DFT results

According to HSE06, vanadium incorporated on the Ga sublattice in hexagonal InGaO₃ (1 out of 6) (remark: doubtful: it includes the strain energy of another functional's geometry) has an energy of substitution of -1.56 eV.

At the LDA level, a neutral Hf vacancy in HfRh3B (space group Pm-3m) (35-atom cell) shows a highest spin moment of any atom of 0.000 μB.

At the PBEsol level, WPt₆Ni (space group P4/mmm) shows a calculated energy gap of 0.00 eV.

According to PBEsol, the (010) face of Nb₃WMo₆ (space group P2₁/m) (6.7 Å slab) has a surface formation energy of 3.14 J/m^2.

According to HSE06, a neutral O interstitial defect in Ga₆N₅As (space group Cm) (24-atom supercell) has a D(E) averaged from about 0.4 eV below to about 0.4 eV above E_F of 0.014 states/eV per atom.

According to LDA, ordered Zr₀.₅Ti₀.₅Se₂ (space group P2/m) has a D(E) averaged from about 0.4 eV below to about 0.4 eV above E_F of 0.316 states/eV per atom.

According to SevenNet-l3i5 (machine-learned potential), Au substituting for Ni (site 1 of 3) in CoNi3CuAl5 (space group P4mm) (1 in 12) has an energy of substitution of 1.12 eV.

According to LAK, Sn substituting for Sb (site 1 of 2) in Ca8Sb5Te (space group I-4) (1 in 10) (remark: doubtful: it includes the strain energy of another functional's geometry) has an energy of substitution of 1.50 eV.

At the HSE06 level, HfCrFeAl (space group F-43m) (remark: doubtful) shows a net magnetization of 0.75 μB/atom.

At the BEEF-vdW level, the (101̄0) face of Y₆GaSn₂ (space group P6̄2m) (7.1 Å slab) shows a work function Φ of 3.26 eV.

At the HSE06 level, a neutral Ni vacancy in IrNi3Si4 (space group R3) (32-atom cell, from the pure elements) (remark: doubtful: it includes the strain energy of another functional's geometry) shows an E_f of 1.16 eV.

According to PBEsol, the (10-11) surface of YNi6Ge6 (space group P6/mmm) (11.5 Å film) has a surface formation energy of 1.41 J/m^2.

At the SevenNet-l3i5 (machine-learned potential) level, In₅N₂P₃ (space group Cm) shows a lowest zone-center optical phonon frequency (negative if imaginary) of 62.12 cm⁻¹.

At the PBEsol level, a neutral Mn monovacancy in FrMnSb (space group P4/nmm) (vs. pure elements, 24 atoms/cell) shows an E_f of 0.63 eV.

According to BLYP, Sc₄CSe₃ (space group Cmmm) has a cell volume per atom of 19.5 Å^3/atom.

At the SevenNet-0 (machine-learned potential) level, La3Rh2InGa2 (space group Amm2) shows a cell volume per atom of 24.6 Å^3/atom.

According to r²SCAN, YNi3Al2 (space group Cmmm) has a unit cell dimension a of 5.147 Å, a lattice constant b of 8.520 Å, a length of lattice vector c of 4.023 Å, a volumetric mass density of 6.005 g/cm3, a mean nearest-neighbour (NN) spacing of 2.535 Å and an Al–neighbour distance averaged over the 8 closest atoms of 2.508 Å.

According to Stillinger-Weber (force field), the (100) surface of Hg2SeTe (space group P-4m2) (20.2 Å film) has a surface formation energy of 0.46 J/m^2.

According to HSE06, the (110) face of MgSc₃Ni₂ (space group P4/mmm) (4.4 Å slab) has a calculated energy gap of 0.00 eV.

According to r²SCAN, La8P3NTe4 (space group R-3m) has a unit cell dimension a of 8.575 Å and a length of lattice vector c of 22.28 Å.

According to OFR2, a neutral Co-on-Ni antisite in CuCoNiS4 (space group Imma) (28-atom cell) has a D(E) averaged from about 0.4 eV below to about 0.4 eV above E_F of 0.430 states/eV per atom.

At the LDA level, Ba₃MnSb₂O₆ (space group P3̄m1) shows a D(E) averaged from about 0.4 eV below to about 0.4 eV above E_F of 0.203 states/eV per atom, a spin polarization P close to the Fermi level of 17.04 % and a highest spin moment of any atom of 3.983 μB.

At the PET-OMat-S (machine-learned potential) level, Ga₉Al₁₆Pb₂P₁₈As₉ (space group Imm2) (mid pair) (remark: doubtful: the cell, or its vacuum, may be too small for this result) shows an energy change ΔE on forming the pair from isolated defects of 0.141 eV.

According to rVV10, Ga incorporated on the Cd sublattice (site 2 of 2) in ordered Cd₀.₇₅Zn₀.₂₅S (space group P4̄m2) (1 out of 12) (remark: doubtful: it includes the strain energy of another functional's geometry) has an energy of substitution of 0.52 eV.